N on O's site in Sr3(BO3)P (P63/mmc) was studied in r2SCAN, against HSE06's band edges, where its depth of the impurity acceptor level above the top of the valence band equals 1.01 eV and its deepest defect level measured from the nearest band edge equals 1.01 eV.
The point defect N_O in hexagonal Ca₃SbBO₃ (P6₃/mmc, #194) was studied in r2SCAN, against HSE06's band edges, where its depth of the impurity acceptor level above the top of the valence band equals 0.54 eV and its deepest defect level measured from the nearest band edge equals 0.54 eV.
Within r2SCAN, against HSE06's band edges, the point defect N_O in monoclinic Ag₂Au₃Sc₅O₁₀ (C2/m, #12) is found to have a depth of the impurity acceptor level above the top of the valence band of 0.65 eV and a deepest defect level measured from the nearest band edge of 0.65 eV.
The point defect Zr_Ta in orthorhombic Ta₃O₇Br (Cmcm, #63) was studied in r2SCAN+rVV10, against HSE06's band edges, where its depth of the impurity acceptor level above the top of the valence band equals 1.07 eV and its deepest defect level measured from the nearest band edge equals 1.07 eV.
Ge on As's site in Al7As5S3 (Pmc21) was studied in r2SCAN+rVV10, against HSE06's band edges, where its depth of the impurity acceptor level above the top of the valence band equals 0.64 eV and its deepest defect level measured from the nearest band edge equals 0.64 eV.
Within r2SCAN, against HSE06's band edges, the point defect Zn_Ga in orthorhombic LaGaO₃ is found to have a depth of the impurity acceptor level above the top of the valence band of 1.18 eV and a deepest defect level measured from the nearest band edge of 1.18 eV.
Within r2SCAN, against HSE06's band edges, the point defect Cs_Ba in cubic BaO (F4̄3m, #216) is found to have a depth of the impurity acceptor level above the top of the valence band of 0.90 eV and a deepest defect level measured from the nearest band edge of 0.90 eV.
N on O's site in MgAu2HfO4 (P2/m) was studied in a hydrogen-like model (on r2SCAN's band mass) (remark: a hydrogen-like estimate), where its depth of the impurity acceptor level above the top of the valence band equals 0.03 eV and its deepest defect level measured from the nearest band edge equals 0.03 eV.
Within r2SCAN+rVV10, against HSE06's band edges, Pb on Bi's site in Bi3Sb2Br15 (Cmc21) is found to have a depth of the impurity acceptor level above the top of the valence band of 0.78 eV and a deepest defect level measured from the nearest band edge of 0.78 eV.
The point defect Li_Mg in olivine-type Mg₂SiS₄ was studied in r2SCAN+rVV10, against HSE06's band edges, where its depth of the impurity acceptor level above the top of the valence band equals 0.69 eV and its deepest defect level measured from the nearest band edge equals 0.69 eV.
Na on Ca's site in Ca4CdO5 (I4/m) was studied in r2SCAN, against HSE06's band edges, where its depth of the impurity acceptor level above the top of the valence band equals 0.63 eV and its deepest defect level measured from the nearest band edge equals 0.63 eV.